{"formula": "RbTaTeO6", "sg": "Imma", "case": "(100) surface", "xc": "r2SCAN", "remark": "may be polar", "surface energy σ [J/m^2]": 1.22}
{"formula": "AgZn6AlTe2S6", "sg": "Cm", "xc": "HSE06", "calculated electronic band gap [eV]": 2.32}
{"formula": "HgSn13Se26", "sg": "P-1", "xc": "r2SCAN+rVV10", "density [g/cc]": 5.86, "decomposition energy ΔEd (compound minus competing phases) [meV/atom]": 24, "energy of cohesion [eV atom⁻¹]": 3.31, "total DOS at the Fermi energy [per eV per atom]": 0.14}
{"formula": "Cs2InGaTeS3", "sg": "Cm", "xc": "r2SCAN+rVV10", "atomic volume [Å³/atom]": 34.3}
{"formula": "Ba3PtZrSe2S4", "sg": "P21/c", "xc": "r2SCAN", "net magnetization [μB/atom]": 0.00}
{"formula": "CrFeCo3RhSi2", "sg": "Pmm2", "xc": "r2SCAN", "density [g/cc]": 7.96, "decomposition energy ΔEd (compound minus competing phases) [meV/atom]": 41, "energy of cohesion [eV atom⁻¹]": 5.04, "total DOS at the Fermi energy [per eV per atom]": 0.31}
{"formula": "Mg3V9O16", "sg": "P-4m2", "xc": "r2SCAN", "remark": "the magnetic order is undecided", "maximum local moment m_max [Bohr magnetons]": 1.64, "spontaneous magnetization [T]": 0.04, "energy advantage of parallel spin alignment over the best alternative arrangement [meV per magnetic atom]": -41}
{"formula": "Zn2SeF2", "sg": "P-4m2", "xc": "r2SCAN+rVV10", "calculated electronic band gap [eV]": 1.34}